DFT results

Crystal, Case, Theory, Remark, Result
O-site N with added H close to the a-SiO2/a-InGaZnO4 interface, 6.5 Å into the amorphous InGaZnO4 from interface 1, DFT-HSE06, one site in one model; includes a wider rearrangement of the stack; an unsure charge correction; the passivant doesn't stay bonded at the defect; not checked against measurements, "E_reaction (passivation, H2 reservoir) at E_F = E_midgap of amorphous InGaZnO4, negative for exothermic -2.29 eV"
a C vacancy with added 3 H near the interface of nitrided SiO2 on the polar faces of 4H-SiC, "3.8 Å into the 4H-SiC from interface 1, the Si face, (0001), of 4H-SiC against nitrided SiO2", DFT-HSE06, one site in one model; not checked against measurements, "reaction energy ΔE for passivation with H2 molecules as the atom reservoir (ΔE < 0 if exothermic, E_F at midgap in 4H-SiC) -0.61 eV"